Computed values

We ran r²SCAN on Ru₃S₅Se (No. 19) and found that its ρ is 6.51 g/cm^3, its formation energy ΔEcp relative to the most competing phases is 19 meV per atom and its cohesive energy per atom is 4.66 eV per atom.

When Ni₃Sc₅ (No. 130) is calculated with r²SCAN, the ρ is 4.56 g/cm^3, the cohesive energy per atom is 4.59 eV per atom and the electronic DOS g(EF) is 0.775 per eV per atom.

We ran r²SCAN on Ge3N4 (I-43d) and found that its ρ is 5.77 g/cm^3, its formation energy ΔEcp relative to the most competing phases is 58 meV per atom and its cohesive energy per atom is 4.50 eV per atom. In the lab, Ge3N4 (hexagonal) shows a density of 5.25 g/cm³ (powder, 298 K).

We ran r²SCAN on La4Ga4H (Cm) and found that its ρ is 6.15 g/cm^3, its cohesive energy per atom is 3.98 eV per atom and its electronic DOS g(EF) is 0.563 per eV per atom.

When RhSSb (No. 29) is calculated with r²SCAN+rVV10, the ρ is 7.70 g/cm^3, the formation energy ΔEcp relative to the most competing phases is 5 meV per atom and the cohesive energy per atom is 4.59 eV per atom. Experiment gives RhSSb (pyrite type, P213) a density of 7.79 g/cm³ (298 K, ordered, X-ray density).

When BiO₃₆Pb₁₇Ti₆ (No. 1) is calculated with r²SCAN+rVV10, the ρ is 8.11 g/cm^3, the formation energy ΔEcp relative to the most competing phases is 85 meV per atom and the cohesive energy per atom is 4.92 eV per atom.

When Co₄Ta₃Zn (No. 166) is calculated with r²SCAN, the ρ is 12.80 g/cm^3, the formation energy ΔEcp relative to the most competing phases is 16 meV per atom, the cohesive energy per atom is 5.73 eV per atom and the electronic DOS g(EF) is 0.44 per eV per atom.

When AuPdSi₂Th (No. 119) is calculated with r²SCAN, the ρ is 10.68 g/cm^3, the formation energy ΔEcp relative to the most competing phases is -26 meV per atom, the cohesive energy per atom is 5.36 eV per atom and the electronic DOS g(EF) is 0.29 per eV per atom.

We ran r²SCAN on Cl₅Cs₃Zn (No. 140) and found that its ρ is 3.42 g/cm^3, its formation energy ΔEcp relative to the most competing phases is -6 meV per atom and its cohesive energy per atom is 3.16 eV per atom.

When Ag₃BFe₂ (No. 164) is calculated with r²SCAN, the ρ is 8.96 g/cm^3, the formation energy ΔEcp relative to the most competing phases is 244 meV per atom, the cohesive energy per atom is 3.90 eV per atom and the electronic DOS g(EF) is 0.55 per eV per atom.

We ran r²SCAN on Al2SiO (R-3m) and found that its ρ is 2.20 g/cm^3, its formation energy ΔEcp relative to the most competing phases is 435 meV per atom, its cohesive energy per atom is 4.62 eV per atom and its electronic DOS g(EF) is 0.07 per eV per atom.

We ran r²SCAN on Be₂Cl₄S₃Se₃Sn₃ (No. 2) (ISPIN = 1) and found that its ρ is 3.14 g/cm^3 and its cohesive energy per atom is 3.49 eV per atom.

We ran r²SCAN+rVV10 on Ba2In2Bi3 (C2/m) and found that its ρ is 7.15 g/cm^3, its formation energy ΔEcp relative to the most competing phases is 14 meV per atom, its cohesive energy per atom is 3.17 eV per atom and its electronic DOS g(EF) is 0.19 per eV per atom.

We ran r²SCAN on Al₃Pt₂ (No. 164) and found that its ρ is 9.82 g/cm^3, its formation energy ΔEcp relative to the most competing phases is -59 meV per atom, its cohesive energy per atom is 5.51 eV per atom and its electronic DOS g(EF) is 0.17 per eV per atom. In the lab, Al3Pt2 (phase not stated) shows a density of 9.862 g/cm³ (phase stable below 1794 K, X-ray).

When AuBe₂Cu₂ (No. 139) is calculated with r²SCAN, the ρ is 10.14 g/cm^3, the cohesive energy per atom is 3.84 eV per atom and the electronic DOS g(EF) is 0.20 per eV per atom.

When IrRu (No. 187) is calculated with r²SCAN, the ρ is 17.59 g/cm^3, the formation energy ΔEcp relative to the most competing phases is 21 meV per atom, the cohesive energy per atom is 6.72 eV per atom and the electronic DOS g(EF) is 0.88 per eV per atom.